{"formula": "bixbyite In2O3", "sg": "Ia-3", "case": "Ir on In's site, charge +3, spin 3/2, on the In site with 6 O at a mean 2.18 Å, about S6 symmetry, nucleus: In with 6 O at 2.12 to 2.29 Å, 6.11 Å from the atom with the most spin, mean of 6 alike", "xc": "DD-PBE0 on HSE06 geometries", "CQ(¹¹⁵In) [MHz]": 183, "spin-up minus spin-down electron count in the atom's Voronoi cell [electrons]": 0.000}